Si2H6 adsorbed on Si(100)-(2×1), with one H on each dimer atom, coverage 0.85 per nm², intact by HSE06-D3//r2SCAN+rVV10 (remark: not checked against measurements) -> Ead (negative values indicate attraction to the surface) -0.53 eV
CpH adsorbed on Si-terminated MnP-type RhSi(011) (axes b < a < c) by optB88-vdW//rev-vdW-DF2 (remark: the same calculation in rev-vdW-DF2 missed its lab check) -> adsorption energy, with more negative values meaning stronger binding -1.75 eV, reaction energy of formation from gaseous CH4 and gaseous H2 4.22 eV
SiI3CH3/MoSi2(10-11) (hexagonal phase, Si termination) by RPBE//rev-vdW-DF2 (remark: the same calculation in rev-vdW-DF2 missed its lab check) -> adsorption energy, with more negative values meaning stronger binding 0.26 eV, E_f (vs. CH4(g), SiH4(g), HI(g), H2(g)) -1.33 eV
adsorbed IrF6 on Ir(211) by rev-vdW-DF2 (remark: this method missed its lab check; some starts fell apart, so it may be short-lived) -> adsorption energy, with more negative values meaning stronger binding -2.92 eV, formation energy relative to Ir(s), HF(g) and H2(g) 3.07 eV